compound & symmetry & case & method & remark & defect formation energy [eV] \\
\hline
monoclinic HfTi$_3$Ni$_3$Si$_5$ & Pm, no. 6 & neutral $\mathrm{V_{Ti}}$ (next to 4 Ni, 6 Si and 2 Ti), 24-atom cell, from the pure elements & r²SCAN+SOC & doubtful: it includes the strain energy of another functional's geometry & 2.22 \\
tetragonal Hf$_5$Co$_2$Au & I4/mcm, no. 140 & neutral $\mathrm{Hf_{i}}$, 32-atom cell, from the pure elements & SevenNet-l3i5 (machine-learned potential) & - & 1.97 \\
tetragonal HfNbRh$_6$ & P4/mmm, no. 123 & neutral $\mathrm{V_{Hf}}$, 32-atom cell, from the pure elements & r²SCAN+SOC & doubtful: it includes the strain energy of another functional's geometry & 5.57 \\
CdZn6Se7 & R3m & neutral Se vacancy (site 4 of 7), 42-atom cell, from the pure elements & DFT-HSE06 & doubtful: it includes the strain energy of another functional's geometry & 3.68 \\